| Formula | Symmetry | System | Functional | Remark | Result |
|---|---|---|---|---|---|
| CdS | P6_3mc | B4 structure, fully relaxed (pure) shear in the (0001)[2-1-10] system | PBEsol | - | true shear stress (at 21% shear strain) 2.57 GPa; true shear stress (at 24.5% shear strain) 2.74 GPa; true shear stress (at 28% shear strain) 2.76 GPa; true shear stress (at 29.8% shear strain) 2.72 GPa; true shear stress (at 31.5% shear strain) 2.60 GPa |
| CoSi2 | Fm-3m | fluorite-type structure, under a constant hydrostatic tension of 2 GPa, in shear on (001) along [110], other stresses relaxed, stress and strain counted from the hydrostatic state | RPBE | past the first instability in r2SCAN | true shear stress (at 12.2% shear strain) 7.41 GPa; true shear stress (at 14% shear strain) 7.62 GPa; true shear stress (at 17.5% shear strain) 10.0 GPa; true shear stress (at 21% shear strain) 13.3 GPa; true shear stress (at 24.5% shear strain) 16.4 GPa; true shear stress (at 28% shear strain) 19.0 GPa |
| RuO2 | P4_2/mnm | rutile type, shear system (010)[001], other stress components held at zero | r²SCAN | run without spin, though a magnetic state lies lower at the highest stress | true shear stress (at 1.4% shear strain) 1.72 GPa; true shear stress (at 3.5% shear strain) 4.31 GPa; true shear stress (at 7% shear strain) 8.58 GPa; true shear stress (at 10.5% shear strain) 12.8 GPa; true shear stress (at 14% shear strain) 16.8 GPa; true shear stress (at 17.5% shear strain) 20.7 GPa |
| GaN | F-43m | shear plane (111), shear direction [1-10], remaining stresses zero | r²SCAN | - | true shear stress (at 21% shear strain) 13.6 GPa; true shear stress (at 24.5% shear strain) 15.0 GPa; true shear stress (at 28% shear strain) 16.3 GPa; true shear stress (at 31.5% shear strain) 17.3 GPa; true shear stress (at 35% shear strain) 18.1 GPa; true shear stress (at 36.5% shear strain) 18.2 GPa |
| InP | F-43m | ordered alloy with N on 1 of 8 P sites, neutral In8P7N cell of symmetry F-43m, in shear on (111) along [11-2], other stresses relaxed | PBEsol | - | true shear stress (at 21% shear strain) 3.24 GPa; true shear stress (at 24.5% shear strain) 3.44 GPa; true shear stress (at 26.2% shear strain) 3.49 GPa; true shear stress (at 27.3% shear strain) 3.51 GPa; true shear stress (at 28% shear strain) 3.51 GPa; true shear stress (at 28.4% shear strain) 3.47 GPa |
| Os | P6_3/mmc | shear plane (0001), shear direction [2-1-10], remaining stresses zero | r²SCAN | - | true shear stress (at 1.4% shear strain) 3.86 GPa; true shear stress (at 3.5% shear strain) 9.51 GPa; true shear stress (at 7% shear strain) 18.0 GPa |
| PtCoO2 | R-3m | delafossite structure, in shear on (0001) along [0-110], other stresses relaxed | PBEsol | - | true shear stress (at 38.5% shear strain) 28.1 GPa |
| SnS2 | P-3m1 | 1T, (0001)[1-100] shear, other stresses relaxed | r2SCAN+rVV10 | the indices depend on the axes' setting, which may be turned 180° about c from the usual one | true shear stress (at 8.6% shear strain) 0.37 GPa; true shear stress (at 9.2% shear strain) 0.36 GPa; true shear stress (at 10.5% shear strain) 0.35 GPa; true shear stress (at 14% shear strain) 0.25 GPa |
| ScN | Fm-3m | shear plane (001), shear direction [110], remaining stresses zero | r²SCAN | - | true shear stress (at 1.4% shear strain) 2.52 GPa; true shear stress (at 3.5% shear strain) 6.28 GPa; true shear stress (at 7% shear strain) 12.3 GPa; true shear stress (at 10.5% shear strain) 17.9 GPa; true shear stress (at 14% shear strain) 22.7 GPa; true shear stress (at 17.5% shear strain) 26.4 GPa |
| IrO2 | P4_2/mnm | rutile type, shear system (110)[001], other stress components held at zero | RPBE | - | true shear stress (at 21% shear strain) 20.6 GPa; true shear stress (at 24.5% shear strain) 23.2 GPa; true shear stress (at 28% shear strain) 25.3 GPa |